Calculated properties

Nb2Te9 [P-1, No. 2], temperature: 300, mass of: Nb, mass: 180.9 by Boltzmann equation in r2SCAN+rVV10, with Nb's mass set to 180.9 => directionally averaged κL at 300 K from the r2SCAN phonon BTE with one element's mass altered 0.80 W m⁻¹ K⁻¹, largest eigenvalue of κ_lat (r2SCAN, phonon BTE, T = 300 K, one element's mass altered) 1.68 W m⁻¹ K⁻¹, r2SCAN BTE phonon thermal conductivity κph in the direction of poorest heat conduction at 300 K, with one element assigned a different mass 0.27 W m⁻¹ K⁻¹, r2SCAN-BTE phonon thermal conductivity anisotropy factor (highest/lowest direction) at 300 K after changing the atomic mass of one element 6.12, direction-averaged κL at 300 K without isotope scattering (r2SCAN phonon BTE, modified atomic mass for one element) 0.81 W m⁻¹ K⁻¹, average frequency-normalised phonon broadening at 300 K from Boltzmann transport in r2SCAN with a modified mass for one element 1.99 %
ZnMnGa4S8 [P-4, No. 81], temperature: 300, mass of: Ga, mass: 27.0 by Boltzmann equation in r2SCAN+rVV10, with Ga's mass set to 27 (remark: without scattering by spins) => directionally averaged κL at 300 K from the r2SCAN phonon BTE with one element's mass altered 10.50 W m⁻¹ K⁻¹, largest eigenvalue of κ_lat (r2SCAN, phonon BTE, T = 300 K, one element's mass altered) 11.35 W m⁻¹ K⁻¹, r2SCAN BTE phonon thermal conductivity κph in the direction of poorest heat conduction at 300 K, with one element assigned a different mass 10.07 W m⁻¹ K⁻¹, r2SCAN-BTE phonon thermal conductivity anisotropy factor (highest/lowest direction) at 300 K after changing the atomic mass of one element 1.13, direction-averaged κL at 300 K without isotope scattering (r2SCAN phonon BTE, modified atomic mass for one element) 10.72 W m⁻¹ K⁻¹, κL along a at 300 K (BTE, r2SCAN, one element's mass modified) 10.07 W m⁻¹ K⁻¹
Ca3WO6 [P21/c], temperature: 300, mass of: W, mass: 96.0 by Boltzmann equation in r2SCAN, with W's mass set to 96 => directionally averaged κL at 300 K from the r2SCAN phonon BTE with one element's mass altered 2.47 W m⁻¹ K⁻¹, largest eigenvalue of κ_lat (r2SCAN, phonon BTE, T = 300 K, one element's mass altered) 2.60 W m⁻¹ K⁻¹, r2SCAN BTE phonon thermal conductivity κph in the direction of poorest heat conduction at 300 K, with one element assigned a different mass 2.24 W m⁻¹ K⁻¹, r2SCAN-BTE phonon thermal conductivity anisotropy factor (highest/lowest direction) at 300 K after changing the atomic mass of one element 1.16, direction-averaged κL at 300 K without isotope scattering (r2SCAN phonon BTE, modified atomic mass for one element) 2.47 W m⁻¹ K⁻¹, average frequency-normalised phonon broadening at 300 K from Boltzmann transport in r2SCAN with a modified mass for one element 4.20 %
CoGa2S4 [I-4, No. 82], temperature: 300, mass of: Co, mass: 112.4 by Boltzmann equation in r2SCAN+rVV10, with Co's mass set to 112.4 (remark: without scattering by spins) => directionally averaged κL at 300 K from the r2SCAN phonon BTE with one element's mass altered 16.26 W m⁻¹ K⁻¹, largest eigenvalue of κ_lat (r2SCAN, phonon BTE, T = 300 K, one element's mass altered) 18.22 W m⁻¹ K⁻¹, r2SCAN BTE phonon thermal conductivity κph in the direction of poorest heat conduction at 300 K, with one element assigned a different mass 15.28 W m⁻¹ K⁻¹, r2SCAN-BTE phonon thermal conductivity anisotropy factor (highest/lowest direction) at 300 K after changing the atomic mass of one element 1.19, direction-averaged κL at 300 K without isotope scattering (r2SCAN phonon BTE, modified atomic mass for one element) 16.46 W m⁻¹ K⁻¹, κL along a at 300 K (BTE, r2SCAN, one element's mass modified) 15.28 W m⁻¹ K⁻¹
Sr2In2SeS4 [P-3m1, No. 164], temperature: 300, mass of: Sr, mass: 40.1 by Boltzmann equation in r2SCAN+rVV10, with Sr's mass set to 40.1 => directionally averaged κL at 300 K from the r2SCAN phonon BTE with one element's mass altered 5.28 W m⁻¹ K⁻¹, largest eigenvalue of κ_lat (r2SCAN, phonon BTE, T = 300 K, one element's mass altered) 6.88 W m⁻¹ K⁻¹, r2SCAN BTE phonon thermal conductivity κph in the direction of poorest heat conduction at 300 K, with one element assigned a different mass 2.09 W m⁻¹ K⁻¹, r2SCAN-BTE phonon thermal conductivity anisotropy factor (highest/lowest direction) at 300 K after changing the atomic mass of one element 3.30, direction-averaged κL at 300 K without isotope scattering (r2SCAN phonon BTE, modified atomic mass for one element) 5.32 W m⁻¹ K⁻¹, average frequency-normalised phonon broadening at 300 K from Boltzmann transport in r2SCAN with a modified mass for one element 1.77 %
ordered Sc1.5Al0.5N [P63/mmc, No. 194], temperature: 300, mass of: Al, mass: 3.0 by Boltzmann equation in r2SCAN, with Al's mass set to 3 (remark: without scattering by electrons; metallic, and in good metals electrons carry most of the heat; the lattice part leaves out scattering by electrons, so may be too high) => directionally averaged κL at 300 K from the r2SCAN phonon BTE with one element's mass altered 17.06 W m⁻¹ K⁻¹, largest eigenvalue of κ_lat (r2SCAN, phonon BTE, T = 300 K, one element's mass altered) 20.49 W m⁻¹ K⁻¹, r2SCAN BTE phonon thermal conductivity κph in the direction of poorest heat conduction at 300 K, with one element assigned a different mass 10.20 W m⁻¹ K⁻¹, r2SCAN-BTE phonon thermal conductivity anisotropy factor (highest/lowest direction) at 300 K after changing the atomic mass of one element 2.01, direction-averaged κL at 300 K without isotope scattering (r2SCAN phonon BTE, modified atomic mass for one element) 17.06 W m⁻¹ K⁻¹, κL along a at 300 K (BTE, r2SCAN, one element's mass modified) 20.49 W m⁻¹ K⁻¹
Li2CeAs2 [P-3m1, No. 164], temperature: 300, mass of: Li, mass: 35.0 by Boltzmann equation in r2SCAN, with Li's mass set to 35 => directionally averaged κL at 300 K from the r2SCAN phonon BTE with one element's mass altered 6.33 W m⁻¹ K⁻¹, largest eigenvalue of κ_lat (r2SCAN, phonon BTE, T = 300 K, one element's mass altered) 7.23 W m⁻¹ K⁻¹, r2SCAN BTE phonon thermal conductivity κph in the direction of poorest heat conduction at 300 K, with one element assigned a different mass 4.52 W m⁻¹ K⁻¹, r2SCAN-BTE phonon thermal conductivity anisotropy factor (highest/lowest direction) at 300 K after changing the atomic mass of one element 1.60, direction-averaged κL at 300 K without isotope scattering (r2SCAN phonon BTE, modified atomic mass for one element) 6.76 W m⁻¹ K⁻¹, average frequency-normalised phonon broadening at 300 K from Boltzmann transport in r2SCAN with a modified mass for one element 0.79 %
pyrite-type MgTe2 [Pa-3, No. 205], temperature: 300, mass of: Mg, mass: 101.0 by Boltzmann equation in r2SCAN, with Mg's mass set to 101 => directionally averaged κL at 300 K from the r2SCAN phonon BTE with one element's mass altered 2.17 W m⁻¹ K⁻¹, largest eigenvalue of κ_lat (r2SCAN, phonon BTE, T = 300 K, one element's mass altered) 2.17 W m⁻¹ K⁻¹, r2SCAN BTE phonon thermal conductivity κph in the direction of poorest heat conduction at 300 K, with one element assigned a different mass 2.17 W m⁻¹ K⁻¹, r2SCAN-BTE phonon thermal conductivity anisotropy factor (highest/lowest direction) at 300 K after changing the atomic mass of one element 1.00, direction-averaged κL at 300 K without isotope scattering (r2SCAN phonon BTE, modified atomic mass for one element) 2.21 W m⁻¹ K⁻¹, average frequency-normalised phonon broadening at 300 K from Boltzmann transport in r2SCAN with a modified mass for one element 1.80 %